DFT results

Calculations on Cu11Al9 (C2/m, #12) with r2SCAN yield an E_form of -0.2 eV/atom. With r2SCAN, we obtain for Sr8Ga2P (C2/m) an E_form of -0.4 eV/atom. Calculations on ScHf3Fe8 (R3m, #160) with r2SCAN yield an E_form of -0.2 eV/atom. With r2SCAN+U, we obtain for K2FeAlB2P4O16(OH)2 (P1, #1) an E_form of -2.5 eV/atom. Calculations on Sr11Au4In9 (Cmmm, #65) with r2SCAN yield an E_form of -0.6 eV/atom. With r2SCAN, we obtain for TaRhPt4 (C2/m, #12) an E_form of -0.5 eV/atom. Calculations on Ba2PtAs3 (Fmmm, #69) with r2SCAN+rVV10 yield an E_form of -1.0 eV/atom. In the lab, Co3Sn2 (NiAs type, P63/mmc) shows a formation enthalpy of -56.4 kJ/mol, or -0.117 eV/atom (298 K). With r2SCAN, we obtain for Co3Sn2 (R-3m, #166) an E_form of 0.1 eV/atom. Calculations on Hf2NiRuSb2 (I-42d, #122) with r2SCAN yield an E_form of -0.8 eV/atom. Calculations on Ba2SrIn (I-4, #82) with r2SCAN yield an E_form of -0.3 eV/atom. With r2SCAN+rVV10, we obtain for C9H8OS (P212121) an E_form of 0.0 eV/atom. Calculations on Ca3(SeO4)(TeO3)2 (P2_1, #4) with r2SCAN yield an E_form of -2.0 eV/atom. Calculations on SrPrCuTe3 (Cmcm) with r2SCAN+rVV10 yield an E_form of -1.4 eV/atom. Calculations on HfZrGe2 (Pmc2_1, #26) with r2SCAN yield an E_form of -0.8 eV/atom. Calculations on YMn3Al9 (C2/m, #12) with r2SCAN yield an E_form of -0.3 eV/atom. With r2SCAN+rVV10, we obtain for Na3Fe(NH3)(CN)5·7H2O (P-1) an E_form of -0.7 eV/atom. Calculations on BaLaCuRuO6 (P1) with r2SCAN yield an E_form of -2.2 eV/atom. Calculations on Fe2Ni8In (C2/m) with r2SCAN yield an E_form of -0.1 eV/atom. With r2SCAN+rVV10, we obtain for Fr2BeTe2 (Ibam, #72) an E_form of -0.9 eV/atom. Calculations on La7PdPt4 (Cm, #8) with r2SCAN yield an E_form of -1.0 eV/atom. Calculations on AcRhAsN (P4/nmm, #129) with r2SCAN yield an E_form of -1.0 eV/atom. Calculations on CsRb2KCl4 (P2/m, #10) with r2SCAN+rVV10 yield an E_form of -2.3 eV/atom. With r2SCAN+rVV10, we obtain for SrSb2S4 (Cmcm) an E_form of -0.9 eV/atom. With r2SCAN+rVV10, we obtain for Sr2La4Sb3N2 (I4/mmm) an E_form of -1.4 eV/atom. Calculations on CuNiV4O12 (C2) with r2SCAN+U yield an E_form of -2.0 eV/atom. Calculations on BaPdInSn (R3m) with r2SCAN yield an E_form of -0.7 eV/atom. With r2SCAN, we obtain for Ta4CoGe (P4/mcc, #124) an E_form of -0.3 eV/atom. With r2SCAN, we obtain for Y2NiIr3 (R-3m) an E_form of -0.8 eV/atom. Calculations on Ba4YMg5 (P4/mmm) with r2SCAN yield an E_form of 0.0 eV/atom. With r2SCAN+rVV10, we obtain for Y3PtTe (P2_1/m, #11) an E_form of -1.2 eV/atom. Calculations on Nb4AlC2 (Cmcm, #63) with r2SCAN yield an E_form of -0.6 eV/atom. With r2SCAN, we obtain for CaLa3Au4 (I4/mmm, #139) an E_form of -0.8 eV/atom.